First-principles data

* H diffusion along the coincidence interface of Ru(0001) with N-terminated TiN(111), matched at 16:13 surface cells, rotated by 13.9°, TiN strained by 0.3% and 0.3%: RPBE (remark: the same calculation in r2SCAN missed its lab check; an idealized interface) diffusion activation energy along [2-1-10], including any defect formation 0.63 eV, diffusion activation energy along [01-10], including any defect formation 0.63 eV, change in diffusion activation energy from bulk to boundary (direction of lowest activation energy) 0.13 eV, effective boundary activation energy with segregation, Qgb + E_seg, minus the bulk activation energy (lowest-Q direction) 0.16 eV
* diffusion of B along the (11-21)[1-100] symmetric tilt GB in hcp Ru: RPBE (remark: the same calculation in r2SCAN missed its lab check) diffusion activation energy along [1-100], including any defect formation 1.07 eV, diffusion activation energy along [11-2-6], including any defect formation 1.26 eV, change in diffusion activation energy from bulk to boundary (direction of lowest activation energy) -0.59 eV, effective boundary activation energy with segregation, Qgb + E_seg, minus the bulk activation energy (lowest-Q direction) -0.91 eV
* molybdenum diffusion along the CSL heterointerface of Rh(111) and O-terminated low-quartz SiO2(0001), commensurate 13:4 interface supercell, rotated 13.9°, SiO2 strained -1.5%/-1.5%: RPBE (remark: the same calculation in r2SCAN missed its lab check; an idealized interface; metastable, as the host can rebuild around the defect; not relaxed in its magnetic state) diffusion activation energy along [-101], including any defect formation 2.77 eV, diffusion activation energy along [1-21], including any defect formation 2.77 eV, change in diffusion activation energy from bulk to boundary (direction of lowest activation energy) -0.92 eV, effective boundary activation energy with segregation, Qgb + E_seg, minus the bulk activation energy (lowest-Q direction) -2.22 eV
* Mg diffusion in bulk Cu: RPBE (remark: the same calculation in r2SCAN missed its lab check) diffusion activation energy Q, including any defect formation 1.55 eV
* interphase-boundary diffusion of C along coincidence-matched Cu(111)/Ta-terminated WC-prototype TaN(0001), commensurate 4:3 interface supercell, rotated 30°, TaN strained -0.6%/-0.6%: RPBE (remark: the same calculation in r2SCAN missed its lab check; an idealized interface; some host atoms leave their sites in the lowest form) diffusion activation energy along [-101], including any defect formation 0.36 eV, diffusion activation energy along [1-21], including any defect formation 0.36 eV, change in diffusion activation energy from bulk to boundary (direction of lowest activation energy) -0.70 eV, effective boundary activation energy with segregation, Qgb + E_seg, minus the bulk activation energy (lowest-Q direction) -2.74 eV
* W diffusion along the Σ19 (116)[1-10] symmetric tilt grain boundary in bcc Mo: RPBE (remark: the same calculation in r2SCAN missed its lab check) diffusion activation energy along [1-10], including any defect formation 1.49 eV, diffusion activation energy along [33-1], including any defect formation 3.06 eV
* Ge diffusion in bulk Ir: r2SCAN (remark: this method missed its lab check) diffusion activation energy Q, including any defect formation 3.50 eV
* F diffusion along the coincidence interface of Rh(111) with TiN(001), commensurate 16:11 interface supercell, rotated 4.3°, TiN strained 2.4%/-0.8%: r2SCAN (remark: this method missed its lab check; an idealized interface) diffusion activation energy along [-101], including any defect formation 2.26 eV, diffusion activation energy along [1-21], including any defect formation 2.26 eV, change in diffusion activation energy from bulk to boundary (direction of lowest activation energy) -0.20 eV, effective boundary activation energy with segregation, Qgb + E_seg, minus the bulk activation energy (lowest-Q direction) -2.72 eV
* Cl diffusion along the coincidence interface of Mo(110) with Si-terminated 3C-SiC(111), commensurate 6:5 interface supercell, rotated 19.5°, SiC strained 2.3%/0.2%: r2SCAN (remark: this method missed its lab check; an idealized interface) diffusion activation energy along [-111], including any defect formation 2.44 eV, diffusion activation energy along [1-12], including any defect formation 2.91 eV
* Al diffusion along the coherent interface of Cu(111) with two sheets of h-BN, commensurate 1:1 interface supercell, rotated 0°, BN strained 0.7%/0.7%: r²SCAN+rVV10 (remark: the same calculation in r2SCAN missed its lab check; an idealized interface) diffusion activation energy along [-101], including any defect formation 1.76 eV, diffusion activation energy along [1-21], including any defect formation 1.76 eV, change in diffusion activation energy from bulk to boundary (direction of lowest activation energy) -0.25 eV, effective boundary activation energy with segregation, Qgb + E_seg, minus the bulk activation energy (lowest-Q direction) -0.33 eV
* boundary diffusion of Si in fcc Rh along the Σ11 (113)[1-10] symmetric tilt boundary: PBEsol (remark: the same calculation in r2SCAN missed its lab check) diffusion activation energy along [1-10], including any defect formation 2.83 eV, diffusion activation energy along [33-2], including any defect formation 3.11 eV, change in diffusion activation energy from bulk to boundary (direction of lowest activation energy) -0.41 eV, effective boundary activation energy with segregation, Qgb + E_seg, minus the bulk activation energy (lowest-Q direction) -0.72 eV
* Nb self-diffusion along the Σ5 (210)[001] symmetric tilt grain boundary in bcc Nb: r2SCAN (remark: this method missed its lab check; may depend on the cell's width) diffusion activation energy along [1-20], including any defect formation 2.37 eV, change in diffusion activation energy from bulk to boundary (direction of lowest activation energy) -2.56 eV
* W diffusion along the Rh(111)/Si-terminated 3C-SiC(111) coincidence interface, commensurate 4:3 interface supercell, rotated 30°, SiC strained 0.7%/0.7%: r2SCAN (remark: this method missed its lab check; an idealized interface) diffusion activation energy along [-101], including any defect formation 3.68 eV, diffusion activation energy along [1-21], including any defect formation 3.68 eV, change in diffusion activation energy from bulk to boundary (direction of lowest activation energy) -0.49 eV, effective boundary activation energy with segregation, Qgb + E_seg, minus the bulk activation energy (lowest-Q direction) -0.56 eV
* chlorine interfacial diffusion at the coincidence-lattice interface of Cu(111) against Si3N4(0001) in its β phase, commensurate 9:1 interface supercell, rotated 0°, Si3N4 strained -0.3%/-0.3%: RPBE (remark: the same calculation in r2SCAN missed its lab check; an idealized interface) diffusion activation energy along [-101], including any defect formation 1.49 eV, diffusion activation energy along [1-21], including any defect formation 1.49 eV
* silver diffusion along the CSL heterointerface of Ir(111) and O-terminated low-quartz SiO2(0001), commensurate 13:4 interface supercell, rotated 13.9°, SiO2 strained -0.4%/-0.4%: PBEsol (remark: the same calculation in r2SCAN missed its lab check; an idealized interface) diffusion activation energy along [-101], including any defect formation 2.02 eV, diffusion activation energy along [1-21], including any defect formation 2.02 eV, change in diffusion activation energy from bulk to boundary (direction of lowest activation energy) -2.39 eV, effective boundary activation energy with segregation, Qgb + E_seg, minus the bulk activation energy (lowest-Q direction) -4.03 eV